Calculated properties

At the r2SCAN+rVV10 level, the reaction B-O-H* + InMe3 → B-O-InMe2* + CH4 (next cycle's ligand exchange; following O-H* + BCl3 → O-BCl2* + HCl and then O-BCl2* + H2O → O-BCl(OH)* + HCl and then O-BCl(OH)* + H2O → O-B(OH)2* + HCl; the grafted B is bonded to one O of the surface) on α-cristobalite SiO₂(101) with a single-silanol surface concentration of 4.9 × 10¹⁴ cm⁻² (simulation box cross-sectional area: 1.63 nm2) shows a highest occupied level of the slab (before the step, relative to vacuum) of -8.05 eV, a lowest unoccupied level of the slab (before the step, relative to vacuum) of -1.42 eV and a change in the cell's outward dipole (at the transition state, from the surface before the step) of 0.21 e Å.
At the r2SCAN+rVV10 level, the reaction N-Ta(NMe2)4* + N2H4 → N-Ta(NMe2)3(NHNH2)* + HNMe2 (co-reactant's ligand exchange; following N-H* + Ta(NMe2)5 → N-Ta(NMe2)4* + HNMe2; the grafted Ta is bonded to one NH of the surface) on β-Si3N4(0001) with 6.0 NH2 and 6.0 NH per nm² (1.50 nm² cell) shows a highest occupied level of the slab (before the step, relative to vacuum) of -4.37 eV, a lowest unoccupied level of the slab (before the step, relative to vacuum) of -0.96 eV and a change in the cell's outward dipole (at the transition state, from the surface before the step) of 0.32 e Å.